DFT results

formula	symmetry	case	theory	remark	result
rock-salt PbTe	Fm-3m	interstitial Pb, in the growth that favours it most	r²SCAN+rVV10 with HSE06 band edges	-	formation energy at the VBM for charge state +4 0.79 eV; formation energy at the VBM for charge state +3 0.64 eV; formation energy at the VBM for charge state +2 0.50 eV; formation energy at the VBM for charge state 0 2.60 eV
monoclinic BaSr(O₂)₂(010) surface	#12	BaSr(O2)2 termination above BaSr(O2)2, from the bulk band edges	DFT-HSE06	-	electron affinity -0.17 eV
trigonal Nb₇S₈(10-11) surface	#156	S termination above S and Nb₃S and, on the other side, 2 S termination above Nb	DFT-r2SCAN	-	mean specific surface energy 0.87 J m-2; mean surface stress (fxx + fyy)/2 (tension positive) 1.3 N/m
hexagonal Zr₅Ga₃(10-10) surface	#193	Ga termination above Zr	DFT-r2SCAN	-	electron work function 4.65 eV
β-Ga₂O₃	-	pair made of a Hf dopant on a Ga site and the O self-interstitial	DFT-r2SCAN	-	metastable donor level (+/0) above Ev 1.57 eV; metastable acceptor level (0/-) above Ev 1.50 eV
orthorhombic Ba₂OSe	#31	N dopant on an O site	r²SCAN+rVV10 with HSE06 band edges	further charges may be stable	unpaired electron number in the q = +2 state 1; unpaired electron number in the q = 0 state 1; unpaired electron number in the q = -1 state 0.00
rhombohedral In₂(CN₂)₃	#167	P dopant on a N site	r²SCAN with HSE06 band edges	further charges may be stable	unpaired electron number in the q = +4 state 0.00; unpaired electron number in the q = +1 state 1; unpaired electron number in the q = 0 state 0.00
cubic AgAl₅S₈(110) surface	#216	S (out of AlS₂) termination above AlS (out of AlS₂) and AgAl₃S₄, from the bulk band edges	DFT-HSE06	-	E_vac − E_VBM 6.24 eV